Computed values

Ba2AuSb in P4/mmm, neutral Sb interstitial, 32-atom cell, from the pure elements
functional: vdW-DF2
remark: doubtful: it includes the strain energy of another functional's geometry
E$_{form}$: 2.68 eV

Ga4 Pd1 Sc5 in P4/mmm, no. 123, Sc$_{\mathrm{Pd}}^{×}$, 40-atom host supercell, chemical potentials taken from the elemental phases
functional: r2SCAN
E$_{form}$: 2.63 eV

Al3 In4 P7 in R3m, no. 160, V$_{\mathrm{P}}^{×}$ (site 5 of 7), 42-atom host supercell, chemical potentials taken from the elemental phases
functional: SOGGA
remark: doubtful: it includes the strain energy of another functional's geometry
E$_{form}$: 2.35 eV

N1 Sc2 in R-3m, no. 166, V$_{\mathrm{N}}^{×}$ (site 2 of 2), 24-atom cell, N-rich growth conditions
functional: LDA
remark: doubtful: it includes the strain energy of another functional's geometry
E$_{form}$: 5.14 eV

Pd1 Pt1 Ru1 Ta1 in Pmmm, no. 47, V$_{\mathrm{Pd}}^{×}$, 32-atom host supercell, chemical potentials taken from the elemental phases
functional: HSE06
remark: doubtful: it includes the strain energy of another functional's geometry
E$_{form}$: 2.70 eV

barium bismuthate in R3, no. 146, V$_{\mathrm{O}}^{×}$ (site 2 of 2), 30-atom host supercell, chemical potentials taken from the elemental phases
functional: HSE06
remark: doubtful: it includes the strain energy of another functional's geometry
E$_{form}$: 0.98 eV

NaPSe3 in P-1, neutral Se vacancy (site 2 of 3), 30-atom cell, from the pure elements
functional: LDA
remark: doubtful: it includes the strain energy of another functional's geometry
E$_{form}$: 0.80 eV

Ag1 Al1 Au4 Zn2 in R-3m, no. 166, Au$_{\mathrm{Ag}}^{×}$, 32-atom host supercell, chemical potentials taken from the elemental phases
functional: PET-OMat-S (machine-learned potential)
E$_{form}$: 0.05 eV

Hf6GeAs2 in P31m, neutral Ge-on-As antisite, 27-atom cell, from the pure elements
functional: SevenNet-0 (machine-learned potential)
E$_{form}$: 0.41 eV

A15 Zr$_3$Au, V$_{\mathrm{Au}}^{×}$, 32-atom cell, Zr-rich growth conditions
functional: rev-vdW-DF2
remark: doubtful: it includes the strain energy of another functional's geometry
E$_{form}$: 2.71 eV

Ta2MoAlN2 in P4/nmm, neutral Mo-on-Ta antisite (site 1 of 2), 48-atom cell, from the pure elements
functional: r2SCAN
E$_{form}$: 1.65 eV

Au1 Fe2 Pd6 in Fmmm, no. 69, Pd$_{\mathrm{Fe}}^{×}$, 27-atom host supercell, chemical potentials taken from the elemental phases
functional: PET-OMat-S (machine-learned potential)
E$_{form}$: 0.05 eV

CsLiMnTe2 in I-4m2, neutral Li interstitial, 45-atom cell, from the pure elements
functional: r2SCAN+rVV10
remark: not the ground state; doubtful: it includes the strain energy of another functional's geometry
E$_{form}$: 0.48 eV

As1 S2 Sc3 in Immm, no. 71, S$_{\mathrm{i}}^{×}$, 30-atom host supercell, chemical potentials taken from the elemental phases
functional: r2SCAN
E$_{form}$: 2.57 eV

S5 Se3 Zn8 in Pmm2, no. 25, Se$_{\mathrm{S}}^{×}$ (site 3 of 3), 32-atom host supercell, chemical potentials taken from the elemental phases
functional: r2SCAN
E$_{form}$: 0.31 eV

copper(III) fluoride in P6$_3$22, no. 182, O$_{\mathrm{i}}^{×}$, 24-atom cell, Cu-rich growth conditions
functional: r2SCAN+D3(BJ)-ATM
remark: doubtful: it includes the strain energy of another functional's geometry
E$_{form}$: -0.32 eV

Ge3 Ru1 Sr1 in P6$_3$/mmc, no. 194, V$_{\mathrm{Sr}}^{×}$, 30-atom host supercell, chemical potentials taken from the elemental phases
functional: r2SCAN+SOC
remark: doubtful: it includes the strain energy of another functional's geometry
E$_{form}$: 3.02 eV

yttrium tantalate in Pmn2$_1$, no. 31, Y$_{\mathrm{Ta}}^{×}$, 24-atom host supercell, chemical potentials taken from the elemental phases
functional: PBEsol
E$_{form}$: 1.87 eV

Pb1 Se1 Sn1 Te1 in P2/m, no. 10, Te$_{\mathrm{Sn}}^{×}$, 32-atom host supercell, chemical potentials taken from the elemental phases
functional: HSE06
remark: doubtful: it includes the strain energy of another functional's geometry
E$_{form}$: 1.54 eV

FePt4Ni4 in I4/mmm, neutral Ni vacancy, 27-atom cell, from the pure elements
functional: r2SCAN
E$_{form}$: 1.61 eV

Au1 P1 Sr1 in I-4m2, no. 119, V$_{\mathrm{P}}^{×}$, 30-atom host supercell, chemical potentials taken from the elemental phases
functional: r2SCAN
E$_{form}$: 1.67 eV

Ca2 Cu3 Zn1 in Fmmm, no. 69, V$_{\mathrm{Zn}}^{×}$, 36-atom host supercell, chemical potentials taken from the elemental phases
functional: PBEsol
E$_{form}$: 0.83 eV

Ca2RuNiGe2 in P-4m2, neutral Ge-on-Ru antisite, 24-atom cell, from the pure elements
functional: r2SCAN
E$_{form}$: 0.73 eV

Pt2Ni6Ge3Si5 in Pm, neutral Ni vacancy (site 4 of 6), 32-atom cell, from the pure elements
functional: PBEsol
E$_{form}$: 1.90 eV